Computed values

C13H13FN2O3 [P-1] by r2SCAN+rVV10 shifted to the HSE06 gap → n_∞ 1.79, optical dielectric constant 3.20, real part of the complex refractive index at 589 nm 1.89, Δn (long-wavelength limit) 0.579, birefringence at 589 nm 0.754, photon energy at which the direct absorption coefficient reaches 1 μm⁻¹ 3.34 eV
Gd3IO8 [Cmcm] by r2SCAN shifted to the HSE06 gap → n_∞ 2.01, optical dielectric constant 4.06, real part of the complex refractive index at 589 nm 2.05, Δn (long-wavelength limit) 0.009, birefringence at 589 nm 0.009, Abbe value 41
Rh3TlSnS2 [R-3m] by r2SCAN shifted to the HSE06 gap + spin-orbit coupling → n_∞ 5.73, optical dielectric constant 32.9, real part of the complex refractive index at 589 nm 2.77, Δn (long-wavelength limit) 1.584, birefringence at 589 nm 0.992, photon energy at which the direct absorption coefficient reaches 1 μm⁻¹ 0.45 eV
YCrO4F [C2/m] by r2SCAN shifted to the HSE06 gap → n_∞ 1.95, optical dielectric constant 3.81, real part of the complex refractive index at 589 nm 2.02, Δn (long-wavelength limit) 0.118, birefringence at 589 nm 0.134, Abbe value 18
AgCaSe3Y [Cmcm] by r2SCAN shifted to the HSE06 gap → n_∞ 2.61, optical dielectric constant 6.82, real part of the complex refractive index at 589 nm 2.84, Δn (long-wavelength limit) 0.037, birefringence at 589 nm 0.049, photon energy at which the direct absorption coefficient reaches 1 μm⁻¹ 2.48 eV
C16H20CuMo6N6O22 [P-1] by r2SCAN+rVV10 shifted to the HSE06 gap → n_∞ 1.89, optical dielectric constant 3.58, real part of the complex refractive index at 589 nm 1.93, Δn (long-wavelength limit) 0.220, birefringence at 589 nm 0.236, Abbe value 35
C13H10O5 [P-1] by r2SCAN+rVV10 shifted to the HSE06 gap → n_∞ 1.74, optical dielectric constant 3.04, real part of the complex refractive index at 589 nm 1.79, Δn (long-wavelength limit) 0.320, birefringence at 589 nm 0.366, Abbe value 22
C7H9NO [P21/c] by r2SCAN+rVV10 shifted to the HSE06 gap → n_∞ 1.73, optical dielectric constant 2.99, real part of the complex refractive index at 589 nm 1.77, Δn (long-wavelength limit) 0.224, birefringence at 589 nm 0.255, Abbe value 22